Simulation summary

intermetallic Ca3Mg2In2, (001)-cut slab, ca. 10 Å thick, in the ordered crystal's own setting / DFT-r2SCAN / work function φ: 2.46 eV
NaAlSi (space group P4/nmm), (100) surface, 10.3 Å film / r²SCAN+D3(BJ) / work function φ: 3.56 eV
cubic iridium silicide Ir7Si (space group Fm-3m, cubic), neutral B_i center, simulation box of 32 atoms / OFR2 / electronic density of states near the Fermi level (within about 0.4 eV): 0.715 states/eV per atom
PbCd3Se2Te2 (space group Amm2), (010) surface, 15.1 Å film / DFT-HSE06 / electron affinity: 3.49 eV
alpha-cristobalite silicon dioxide (space group P4_12_12, tetragonal), neutral V_O center, simulation box of 24 atoms / DFT-r2SCAN / calculated largest spacing between adjacent energy levels near the Fermi level: 6.185 eV / calculated E_LUMO − E_HOMO: 6.185 eV [experimental value: undoped SiO2 (amorphous, fused silica): band gap = 9.0 eV (298 K)]
monoclinic Rb4AuBr2Cl (space group P2/m, monoclinic) / DFT-r2SCAN / K0: 14 GPa
Pt3B2 (space group R-3c), (10-10) surface, 6.8 Å film / DFT-PBEsol / electronic density of states near the Fermi level (within about 0.2 eV): 0.390 states/eV per atom
rhombohedral gallium telluride Ga7Te10 (space group R32, rhombohedral) / RS-DDH / calculated largest spacing between adjacent energy levels near the Fermi level: 1.507 eV / calculated E_LUMO − E_HOMO: 1.507 eV
BaIr (space group P63/mmc), (11-20) surface, 10.9 Å film / vdW-DF3-opt2 / electronic density of states near the Fermi level (within about 0.2 eV): 1.231 states/eV per atom
orthorhombic SrHN (space group Cmcm, orthorhombic) / TM / calculated direct gap Eg,dir: 1.234 eV
hexagonal intermetallic BaLaAu4 (space group P6/mmm, hexagonal) / DFT-PBEsol / wavenumber of the lowest-lying optical phonon at the Brillouin zone centre (negative if imaginary): 34.51 1/cm
C15 TaV2 (space group Fd-3m, cubic), Sb_Ta center, site fraction 1/8 / SevenNet-l3i5 (machine-learned potential) / substitutional energy: 0.17 eV
tetragonal intermetallic PdZnIn4 (space group P4/mmm, tetragonal), (101)-oriented surface, 14.8 Å slab / DFT-HSE06 / calculated bandgap energy: 0.00 eV
AgCu2MnSe4 (space group I-42m), S substituting for Se, 6.25% S / SOGGA / electronic density of states near the Fermi level (within about 0.4 eV): 0.519 states/eV per atom / spin polarisation near the Fermi level: 46.11 % / net μ_spin per cell: 8.223 Bohr magnetons / maximum spin magnetic moment on a single atom: 2.679 Bohr magnetons
monoclinic palladium platinum silicide PdPt3Si8 (space group C2/m, monoclinic) / DFT-r2SCAN / mixing energy relative to PtSi2 and PdSi2 in the Pnnm structure: -0.080 meV atom⁻¹
D019 MoCo3 (space group P6_3/mmc, hexagonal), Ni_Mo center, site fraction 1/6 / DFT-r2SCAN (remark: doubtful) / unit-cell parameter a: 5.042 Å / c-axis length: 4.092 Å / ⟨dNN⟩ (dopant site, 12-fold coordination): 2.497 Å / relative variation of the volume per atom: -0.779 %
ZrTa2N4 (space group Cmcm), As substituting for N (next to 4 Ta), 6.25% As / DFT-r2SCAN (remark: doubtful: the cells may differ in a second way, such as a distortion that only some of them made, so their differences needn't come from the stated change) / electronic density of states near the Fermi level (within about 0.4 eV): 0.214 states/eV per atom
tetragonal LaMn2GeSi (space group I4mm, tetragonal) / PBEsol+DMFT / maximum PM-phase persistent d-shell moment: 2.574 Bohr magnetons / largest equal-time local magnetic moment of any d shell: 3.027 Bohr magnetons
tetragonal tantalum tungsten molybdenum silicide TaWMoSi6 (space group I4mm, tetragonal) / PET-MAD-S 1.6 (machine-learned potential) / enthalpy of formation: -0.39 eV per atom
tetragonal intermetallic CaIn2Ir4Sn4 (space group I-42m, tetragonal) / SevenNet-l3i5 (machine-learned potential) / V/N: 22.3 Å³ per atom
orthorhombic intermetallic Ti5Co6Zn (space group Immm, orthorhombic) / DFT-PBEsol / net magnetization: 0.27 μ_B/atom
tetragonal intermetallic AgCu4Zn5 (space group P4/mmm, tetragonal), (110)-oriented surface, 4.0 Å slab / SG4 / work function φ: 4.33 eV
orthorhombic yttrium copper selenide Y2CuSe (space group Cmcm, orthorhombic) / PET-OMAD-S (machine-learned potential) / K0: 72 GPa
monoclinic tantalum niobium carbide Ta3NbC (space group C2/m, monoclinic), (110)-oriented surface, 9.4 Å slab / HSE12s / electronic density of states near the Fermi level (within about 0.2 eV): 0.700 states/eV per atom